First-principles data

Formula; Space group; Functional; Superconducting transition temperature from anisotropic Eliashberg theory [K]; experiment
intermetallic Nb₄Hg; No. 139; anisotropic Eliashberg theory in PBEsol; 8.2; -
LiGa2Al; P4/mmm; anisotropic Eliashberg theory in PBEsol; 1.7; -
LuTi3H8; Pm-3m; anisotropic Eliashberg theory in PBEsol; 0.0; -
lithium magnesium silicide (Li₃MgSi₂); No. 160; anisotropic Eliashberg theory in PBEsol; 0.0; -
NiAs-type PtSb; P63/mmc; anisotropic Eliashberg theory in PBEsol; 1.6; superconducting temperature = 2.1 K (B8_1)
lead arsenide (PbAs); No. 225; anisotropic Eliashberg theory in PBEsol; 2.0; -
intermetallic Nb₂Be; No. 140; anisotropic Eliashberg theory in PBEsol; 3.2; -
fluorite-type LuH2; Fm-3m; anisotropic Eliashberg theory in PBEsol; 0.0; -